AgSn5 intermetallic (space group Fmmm), neutral Sn monovacancy (V_Sn) (site 2 of 3), 24-atom host supercell, Sn-rich regime by HSE06 (remark: doubtful: it includes the strain energy of another functional's geometry) => defect formation enthalpy ΔHf 0.3 eV
hafnium titanium oxide (HfTi2O6) (space group Cm), neutral Ti monovacancy (V_Ti) (site 1 of 2), 36-site supercell, all Δμ = 0 relative to the elemental phases by r2SCAN => defect formation enthalpy ΔHf 15.7 eV
PtPdAl intermetallic (space group Pnma), neutral Al monovacancy (V_Al), 24-site supercell, all Δμ = 0 relative to the elemental phases by HSE06 (remark: doubtful: it includes the strain energy of another functional's geometry) => defect formation enthalpy ΔHf 3.6 eV
barium calcium tin oxide (Ba3CaSn2O9) (space group P-3m1), neutral Ba monovacancy (V_Ba) (site 2 of 2), 30-site supercell, all Δμ = 0 relative to the elemental phases by MACE-MPA-0 (machine-learned potential) => defect formation enthalpy ΔHf 8.3 eV